Computed values

[MN15-L] Cr₂TaBC (space group Pmc2₁, no. 26), with the lattice vectors of TaMo₂BC: electronic DOS in a window of about ±0.2 eV centered on the Fermi energy = 0.683 states/eV per atom, spin polarization around the Fermi energy = 41.19 %, highest spin moment of any atom = 2.323 Bohr magnetons
[r2SCAN] Cd₃SSe₂ (space group P3m1, no. 156), +2.4% uniaxial strain parallel to [0001]: strain energy = 2.864 meV/atom, σ (uniaxial, tension positive) = 1.503 GPa
[MVS] Zr₃Sr₂O₈ (space group C2/m, no. 12): calculated lowest direct bandgap = 4.847 eV
[PET-OMat-S (machine-learned potential)] Cu₂Yb (space group Fd3̄m, no. 227) (remark: without LO-TO splitting): highest-frequency Γ mode without LO–TO splitting = 236 cm^-1
[PBEsol+SOC] GaU (space group Cmmm, no. 65), relaxed from Cmmm (remark: doubtful): magnetic moment = 0.09 μB/atom
[PBEsol] AlHfZr₄N₆ (space group C2/m, no. 12), +0.5% biaxial strain parallel to (001): volume per atom = 12.6 Å³/atom
[PBEsol+SOC] IrPt₉Mg₂ (space group P4/mmm, no. 123) (remark: doubtful): highest spin moment of any atom = 0.335 Bohr magnetons
[PET-OMAD-S (machine-learned potential)] HgCu₂SiS₄ (space group I4̄2m, no. 121): E_form = -0.45 eV atom⁻¹
[PBEsol] AlB2-type CrB₂: polycrystalline longitudinal sound velocity = 8.972 km s⁻¹, polycrystalline shear wave velocity = 5.056 km s⁻¹, θ_D^el = 859.8 K [measured: Debye temperature = 690 K (calorimetric, low temperature, acoustic modes only convention, low-temperature heat capacity)]
[PET-OMAD-S (machine-learned potential)] Zn₂GeTe₄ (space group I4̄2m, no. 121): Voigt–Reuss–Hill shear modulus = 18.24 GPa, aggregate Young's modulus Y (VRH) = 45.49 GPa, second-order elastic constant C11 = 44.42 GPa, second-order elastic constant C12 = 15.88 GPa, second-order elastic constant C13 = 25.74 GPa, second-order elastic constant C33 = 50.87 GPa
[PBEsol] Ni₆Fe₆CoMn₃ (space group I4mm, no. 107), -1.5% uniaxial strain parallel to [001]: volume per atom = 10.9 Å³/atom
[r2SCAN+rVV10] SnPbS₂ (space group Amm2, no. 38), -1% biaxial strain parallel to (001): strain energy = 2.047 meV/atom, average in-plane normal stress (+ tensile, − compressive) = -1.343 GPa
[SevenNet-l3i5 (machine-learned potential)] Hf3Fe2Ni (space group I4/mmm): E_form = -0.42 eV atom⁻¹
[PET-MAD-S 1.6 (machine-learned potential)] AlGa₅N₂As₄ (space group P3m1, no. 156) (remark: without LO-TO splitting): highest-frequency Γ mode without LO–TO splitting = 634 cm^-1
[HSE06] Cu2HgSiO4 (space group Pmn21), -2.25% uniaxial strain along [010], other dimensions held: calculated VBM–CBM gap = 0.25 eV
[PBEsol] AlGaCo₄Ti₂ (space group P4/mmm, no. 123) (remark: doubtful: two programs disagree under PBEsol): optical constant n at 589 nm = 5.098, imaginary refractive index (589 nm) = 2.970, imaginary refractive index (193 nm) = 2.082